Computed values

[LAK on r²SCAN geometries] Ta-doped Zn2SnO4 (P4122), 6.25% Ta_Zn, 1.5×10²¹ cm⁻³, periodically repeated neutral dopants, site with 6 O neighbors and point symmetry 1, r2SCAN lattice constants of the pristine host, no SOC (remark: not checked against measurements; its carriers are neither clearly free nor bound): shift on doping of the fourth-lowest level into which the valence band edge splits (majority spin) = -0.007 eV, spectral weight of the fourth-lowest level into which the valence band edge splits (majority spin) = 36 %